Computed values

We ran PBEsol on HSE06 geometries on a substitutional Zn dopant (Zn_Si) in Si-I (charge -1, spin 1/2, about Cs symmetry, nucleus: Si with 4 Si at 2.36 Å, 7.73 Å from the atom with the most spin, mean of 2 alike) and found that its Voronoi spin population of the atom is 0.012 electrons.
We ran LAK on r2SCAN geometries on an In atom (bonded to 6 O; 3.57 Å from the defect) at interstitial H (charge +1; as a hydroxyl; nearest metals In at 2.5 Å, In at 2.6 Å, In at 2.8 Å, Ga at 3.1 Å and In at 3.1 Å) in amorphous In-Ga-Zn-O (In:Ga:Zn = 4:1:1) (remark: such values missed their lab check, which had only other elements; a learned potential made the glass) and found that its C_Q(¹¹⁵In) is 119 MHz.
When CCHCHC on CN-precovered Ru(0001) (2.0 CN/nm²) (1.02 nm² cell) is calculated with rev-vdW-DF2, the net Bader charge of the adsorbate is -0.95 e, the change in work function due to adsorption is -0.36 eV and the highest-frequency harmonic mode of the adsorbate is 3058 cm-1.
We ran ωB97M-V/C-PCM//B3LYP-D4 on HF attack on a GaF2(H2O)-OGa(OH)2(H2O) cluster representing Ga2O3 with Ga–O bond rupture in aqueous medium (3 further explicit waters, etchant at 1 mol/L, a path on which the metal first binds the new group) (remark: this method missed its lab check; includes the metal's uptake of water; the metal may hold too few waters; forms with a further bridge, which can be much lower, were left out) and found that its ΔG of the reactant complex vs. separated reactants (25 °C) is -10.6 kJ/mol, its ΔG‡(TS1) vs. separated reactants (Ga–F formation + H transfer, 25 °C) is -13.9 kJ/mol, its Gibbs free energy change from the separated reactants to the bond-intact intermediate bearing a new non-water ligand on the metal center at 25 °C is -26.0 kJ/mol, its ΔG(isolated reactants → transition state 2) for cleavage of the Ga–O bond at 25 °C is -15.8 kJ/mol and its product-complex free energy at 25 °C, referenced to the free reactants is -26.3 kJ/mol.
When the Si-for-Al and C-for-N co-substitution pair at the (11-20) 180° domain wall of wurtzite-structure AlN (the armchair inversion boundary, charge 0, defect at (0.333, 0.667, 0) and (-0.333, 0.333, 0) of the non-polar parent's cell, one defect per 107 Å² of wall) is calculated with r2SCAN+rVV10, the shortest Si bond length at the most stable site at the domain wall is 1.77 angstrom, the net atomic charge of Si from Bader analysis, most stable site at the DW is 3.09 e, the shortest C bond length at the most stable site at the domain wall is 1.77 angstrom, the net atomic charge of C from Bader analysis, most stable site at the DW is -3.05 e, the shortest bond length of Si in the energetically favored domain is 1.78 angstrom and the QTAIM (Bader) net charge of Si in its favored domain is 3.08 e.
When a coherent rutile TiO2/ZrO2 multilayer with periodic (100) stacking (2 and 1 cation planes in turn, stress-free, space group Pnn2, the ideal rutile cell's axes) is calculated with r2SCAN+rVV10 (remark: not checked against measurements; the rutile cell can't hold a distortion that may lower it), the lattice parameter along the a axis is 4.671 angstrom, the cell length b is 4.666 angstrom, the lattice parameter c is 3.089 angstrom and the cell volume per formula unit is 33.67 Å3.
When Sn at the Σ5 (210)[001] symmetric tilt grain boundary in bcc Mo (one solute atom per 0.89 nm²) is calculated with DFT (r2SCAN) (remark: not checked against measurements), the surface segregation energy from a substitutional site in bulk Mo, solute at its most stable site on either fracture surface (negative if bound) is -2.96 eV.
When wurtzite Al0.75Sc0.25N with Be on 6.25% of the cation sites and compensating vacancies on 2.08% of the N sites (stress-free, one quasi-random Al33Sc12Be3N47 cell) is calculated with DFT (PBEsol) (remark: the same calculation in r2SCAN+rVV10 missed its lab check), the electronic dielectric constant in the basal plane is 5.22 and the out-of-plane optical dielectric constant (parallel to c) is 5.54.